Simulation summary

In-Ga-Zn oxide (amorphous, 1:1:2 metal atomic ratio), Zn atom (neighbours O at 1.97, 1.98 and 2.17 Å; H at 1.53 Å; nearest metal Zn at 2.83 Å; 1.53 Å from the defect) at interstitial H (charge -1; as H on metal; nearest metals Zn at 1.5 Å, In at 2.0 Å, In at 3.3 Å, Zn at 3.6 Å and In at 3.7 Å) | LAK on r2SCAN geometries (remark: such values missed their lab check; a learned potential made the glass; usually not the lowest form at this charge; includes a lasting rearrangement of the glass) | quadrupole coupling C_Q of ⁶⁷Zn -35.4 MHz | field-gradient asymmetry η 0.83
low-density non-crystalline InGaZnO4 (mass density 4.75 g/cm³), Zn atom (bonded to 3 O; 3.40 Å from the defect) at interstitial H (charge -1; as a hydroxyl; nearest metals Zn at 2.4 Å, In at 2.7 Å, Ga at 3.0 Å, Zn at 3.4 Å and Zn at 4.0 Å) | LAK on r2SCAN geometries (remark: such values missed their lab check; a learned potential made the glass; metals trap two of the electrons, and in HSE06 such forms are almost never as stable as charge +1; includes a lasting rearrangement of the glass) | quadrupole coupling C_Q of ⁶⁷Zn 47.0 MHz
In-Ga-Zn oxide (amorphous, 5:1:6 metal atomic ratio), Zn atom (bonded to 4 O; 3.81 Å from the defect) at an O vacancy holding one H (charge -1; as H on metal; the missing O was bonded to 4 In; nearest metals In at 1.7 Å, In at 2.2 Å, In at 2.3 Å, In at 2.6 Å and In at 3.7 Å) | DFT (r2SCAN) (remark: such values missed their lab check; a learned potential made the glass; it may ionize in a larger cell; metals trap two of the electrons, and in HSE06 such forms are almost never as stable as charge +1) | quadrupole coupling C_Q of ⁶⁷Zn -19.7 MHz | field-gradient asymmetry η 0.61
amorphous In-Ga-Zn oxide (In:Ga:Zn = 1:2:1), Zn atom (bonded to 5 O at 1.96 to 2.27 Å), defect-free, quenched sample 3 | HSE06 on r2SCAN geometries (remark: such values missed their lab check; a learned potential made the glass; the sign means little, as η is near 1) | quadrupole coupling C_Q of ⁶⁷Zn 16.7 MHz
a-In-Zn-O (cation ratio In:Zn = 1:1), Zn atom (bonded to 4 O; 3.89 Å from the defect) at an O vacancy holding two H (charge 0; as two H on metals; the missing O was bonded to 2 In and 1 Zn; nearest metals Zn at 1.9 Å, In at 2.0 Å, In at 2.1 Å, In at 3.1 Å and In at 3.4 Å) | HSE06 on r2SCAN geometries (remark: such values missed their lab check; a learned potential made the glass; includes a lasting rearrangement of the glass) | quadrupole coupling C_Q of ⁶⁷Zn 23.5 MHz
In-Ga-Zn oxide (amorphous, 4:1:1 metal atomic ratio), Zn atom (bonded to 4 O and 1 H; to 4 O without the defect; 2.24 Å from the defect) at interstitial H (charge -1; as H on metal; nearest metals In at 1.8 Å, In at 2.1 Å, Zn at 2.2 Å, Zn at 2.8 Å and Ga at 3.0 Å) | DFT (r2SCAN) (remark: such values missed their lab check; a learned potential made the glass; the structure isn't a minimum in HSE06; usually not the lowest form at this charge; the sign means little, as η is near 1) | quadrupole coupling C_Q of ⁶⁷Zn -25.7 MHz | field-gradient asymmetry η 0.96
In-Ga-Zn oxide (amorphous, 3:1:2 metal atomic ratio), Zn atom (bonded to 4 O at 1.88 to 2.05 Å), defect-free quenched configuration #2 | HSE06 on r2SCAN geometries (remark: such values missed their lab check; a learned potential made the glass) | quadrupole coupling C_Q of ⁶⁷Zn -22.9 MHz
amorphous In-Ga-Zn oxide (In:Ga:Zn = 1:1:4), Zn atom (bonded to 4 O at 1.87 to 2.04 Å), defect-free, quenched sample 3 | r2SCAN with semicore states (remark: such values missed their lab check; a learned potential made the glass; the sign means little, as η is near 1) | quadrupole coupling C_Q of ⁶⁷Zn 20.0 MHz
amorphous Ga-Zn oxide (Ga:Zn = 1:2), Zn atom (bonded to 4 O; 3.84 Å from the defect) at an O vacancy (charge +2; the missing O was bonded to 1 Ga and 2 Zn; nearest metals Zn at 2.5 Å, Zn at 2.5 Å, Ga at 2.9 Å, Ga at 3.1 Å and Ga at 3.4 Å) | LAK on r2SCAN geometries (remark: such values missed their lab check; a learned potential made the glass; includes a lasting rearrangement of the glass) | quadrupole coupling C_Q of ⁶⁷Zn -25.7 MHz
a-In-Zn-O (cation ratio In:Zn = 1:3), Zn atom (bonded to 4 O; to 3 O without the defect; 2.60 Å from the defect) at an O vacancy holding two H (charge +2; as one H on metal and a hydroxyl; the missing O was bonded to 2 In and 2 Zn; nearest metals Zn at 1.8 Å, Zn at 2.3 Å, In at 2.5 Å, In at 2.6 Å and Zn at 2.8 Å) | DFT (r2SCAN) (remark: such values missed their lab check; a learned potential made the glass) | quadrupole coupling C_Q of ⁶⁷Zn 39.6 MHz | field-gradient asymmetry η 0.14
a-Ga-Zn-O (cation ratio Ga:Zn = 1:5), Zn atom (bonded to 4 O at 1.89 to 2.10 Å) (the higher in coupling of 2 such), defect-free quenched configuration #2 | r2SCAN with semicore states (remark: such values missed their lab check; a learned potential made the glass) | quadrupole coupling C_Q of ⁶⁷Zn 26.5 MHz
In-Ga-Zn oxide (amorphous, 2:1:3 metal atomic ratio), Zn atom (bonded to 4 O; to 3 O without the defect; 2.67 Å from the defect) at interstitial H (charge +1; as a hydroxyl; nearest metals Zn at 2.3 Å, Zn at 2.3 Å, Zn at 2.7 Å, Zn at 2.7 Å and Ga at 2.8 Å) | DFT (r2SCAN) (remark: such values missed their lab check; a learned potential made the glass) | quadrupole coupling C_Q of ⁶⁷Zn 35.7 MHz | field-gradient asymmetry η 0.72
In-Ga-Zn oxide (amorphous, 5:1:3 metal atomic ratio), Zn atom (bonded to 4 O at 1.95 to 2.00 Å), defect-free quenched configuration #1 | DFT (r2SCAN) (remark: such values missed their lab check; a learned potential made the glass) | quadrupole coupling C_Q of ⁶⁷Zn 16.4 MHz | field-gradient asymmetry η 0.38
a-In-Zn-O (cation ratio In:Zn = 1:5), Zn atom (with a share of the trapped electrons; neighbours O at 1.96, 2.01 and 2.06 Å; nearest metal Zn at 2.48 Å; 3.6 Å from the defect) at interstitial H (charge -1; as a hydroxyl; nearest metals Zn at 2.4 Å, Zn at 2.5 Å, In at 2.6 Å, Zn at 2.7 Å and In at 2.9 Å) | LAK on r2SCAN geometries (remark: such values missed their lab check; a learned potential made the glass; it may ionize in a larger cell; metals trap two of the electrons, and in HSE06 such forms are almost never as stable as charge +1) | quadrupole coupling C_Q of ⁶⁷Zn -11.6 MHz | field-gradient asymmetry η 0.14
In-Ga-Zn oxide (amorphous, 1:3:6 metal atomic ratio), Zn atom (bonded to 4 O; 3.12 Å from the defect) at interstitial H (charge -1; as a hydroxyl; nearest metals Ga at 2.3 Å, Zn at 2.4 Å, Zn at 2.5 Å, Zn at 2.6 Å and Zn at 2.6 Å) | HSE06 on r2SCAN geometries (remark: such values missed their lab check; a learned potential made the glass; metals trap two of the electrons, and in HSE06 such forms are almost never as stable as charge +1; includes a lasting rearrangement of the glass) | quadrupole coupling C_Q of ⁶⁷Zn 18.9 MHz
amorphous In-Ga-Zn oxide (In:Ga:Zn = 2:2:1), Zn atom (bonded to 4 O at 1.95 to 2.01 Å), defect-free, quenched sample 7 | HSE06 on r2SCAN geometries (remark: such values missed their lab check; a learned potential made the glass; the sign means little, as η is near 1) | quadrupole coupling C_Q of ⁶⁷Zn -12.1 MHz